Simulation summary

Ta2Fe3Ga [P63/mmc] | DFT (r2SCAN) | 11 component of the elastic stiffness tensor in Voigt notation 373 GPa | 12 component of the elastic stiffness tensor in Voigt notation 105 GPa | 13 component of the elastic stiffness tensor in Voigt notation 95.6 GPa | 33 component of the elastic stiffness tensor in Voigt notation 354 GPa | 44 component of the elastic stiffness tensor in Voigt notation 73.9 GPa
RbGd2CuSe4 [Cmcm] | r2SCAN+rVV10 | 11 component of the elastic stiffness tensor in Voigt notation 101 GPa | 12 component of the elastic stiffness tensor in Voigt notation 34.1 GPa | 13 component of the elastic stiffness tensor in Voigt notation 24.6 GPa | 22 component of the elastic stiffness tensor in Voigt notation 73.0 GPa | 23 component of the elastic stiffness tensor in Voigt notation 37.1 GPa | 33 component of the elastic stiffness tensor in Voigt notation 89.7 GPa
Cu<sub>2</sub>Y<sub>2</sub>Se [R-3m] | DFT (r2SCAN) | 11 component of the elastic stiffness tensor in Voigt notation 126 GPa | 12 component of the elastic stiffness tensor in Voigt notation 72.7 GPa | 13 component of the elastic stiffness tensor in Voigt notation 55.3 GPa | 33 component of the elastic stiffness tensor in Voigt notation 109 GPa | 44 component of the elastic stiffness tensor in Voigt notation 20.8 GPa | 14 component of the elastic stiffness tensor in Voigt notation 1.3 GPa
RhPtTe<sub>4</sub> [P2/m] | r2SCAN+rVV10 | 44 component of the elastic stiffness tensor in Voigt notation 46.0 GPa | 55 component of the elastic stiffness tensor in Voigt notation 27.0 GPa | 66 component of the elastic stiffness tensor in Voigt notation 27.2 GPa | 15 component of the elastic stiffness tensor in Voigt notation 0.4 GPa | 25 component of the elastic stiffness tensor in Voigt notation 10.1 GPa | 35 component of the elastic stiffness tensor in Voigt notation -8.7 GPa
FeIn2SbO7 [Imma] | r2SCAN+U | 11 component of the elastic stiffness tensor in Voigt notation 256 GPa | 12 component of the elastic stiffness tensor in Voigt notation 171 GPa | 13 component of the elastic stiffness tensor in Voigt notation 104 GPa | 22 component of the elastic stiffness tensor in Voigt notation 330 GPa | 23 component of the elastic stiffness tensor in Voigt notation 112 GPa | 33 component of the elastic stiffness tensor in Voigt notation 355 GPa
SnZr<sub>4</sub> [Imma] | DFT (r2SCAN) | 44 component of the elastic stiffness tensor in Voigt notation 20.0 GPa | 55 component of the elastic stiffness tensor in Voigt notation 51.6 GPa | 66 component of the elastic stiffness tensor in Voigt notation 42.6 GPa
CaV<sub>2</sub>O<sub>9</sub>P<sub>2</sub> [Pnma] | r2SCAN+U | 44 component of the elastic stiffness tensor in Voigt notation 31.7 GPa | 55 component of the elastic stiffness tensor in Voigt notation 38.1 GPa | 66 component of the elastic stiffness tensor in Voigt notation 64.3 GPa
tantalum triselenide (TaSe<sub>3</sub>) [P2<sub>1</sub>/m] | r2SCAN+rVV10 | 44 component of the elastic stiffness tensor in Voigt notation 36.7 GPa | 55 component of the elastic stiffness tensor in Voigt notation 26.0 GPa | 66 component of the elastic stiffness tensor in Voigt notation 19.7 GPa | 15 component of the elastic stiffness tensor in Voigt notation 3.1 GPa | 25 component of the elastic stiffness tensor in Voigt notation 5.2 GPa | 35 component of the elastic stiffness tensor in Voigt notation 15.9 GPa